PBE+D3 run on MgO₂Pb (P4/nmm) finished: ΔHf = -1.65 eV atom⁻¹
DFT (PBE) run on HfZr2Ti2N5 (R-3m), C substituting for N (next to 6 Ti), 20% C finished: D(E) averaged from about 0.4 eV below to about 0.4 eV above EF = 0.325 states/eV per atom
DFT (PBE) run on SZn (P3m1), substitutional Al on the Zn site, 1 of 18 replaced finished: computed largest gap near EF = 2.033 eV, computed occupied-unoccupied gap = 0.000 eV; vs observed: SZn (phase not stated): band gap = 3.8 eV (n-type)
r2SCAN meta-GGA run on W3MoSi8 (Cmmm), (010) surface, 11.8 Å film finished: workfunction = 4.61 eV
DFT (PBEsol) run on AsIn₂N (P4̄m2) finished: lattice parameter a = 3.894 Å, cell length c = 5.557 Å
HSE06@PBE run on ordered ZnSe₀.₅Te₀.₅ (P3m1), substitutional Cd on the Zn site (next to 3 Se and 1 Te), 1 of 18 replaced finished: computed largest gap near EF = 1.500 eV, computed occupied-unoccupied gap = 1.500 eV; vs observed: undoped ZnSe0.5Te0.5 (alloy, F-43m): band gap = 2.12 eV
r2SCAN meta-GGA run on CrSiTe₃ (R3̄), sheet, 1 layer thick finished: magnetic moment = 0.60 μB/atom
PBE0@PBE run on chalcopyrite InLiTe₂, neutral Te vacancy, 32 atoms per supercell finished: computed largest gap near EF = 2.444 eV, computed occupied-unoccupied gap = 2.444 eV; vs observed: undoped InLiTe2 (tetragonal, I-42d): band gap = 1.5 eV (direct)
r2SCAN meta-GGA run on Na3Bi (Fm-3m), (110) surface, 8.1 Å film finished: γ_surf = 0.43 J/m2
DFT (PBEsol) run on baddeleyite-type NOTa(0 1 0) surface, 7.5 Å thin film finished: computed energy band gap = 0.68 eV; vs observed: bulk NOTa (P21/c): band gap = 2.5 eV
DFT (PBEsol) run on MgHg2 (C2/m), (001) surface, 20.3 Å film (remark: doubtful: the cells may differ in a second way, such as a distortion that only some of them made, so their differences needn't come from the stated change) finished: workfunction = 4.08 eV
PET-OMat-S (machine-learned potential) run on Fe₃Ni₂(1 1 0) surface (C2/m), 7.5 Å thin film finished: γ_surf = 2.46 J/m2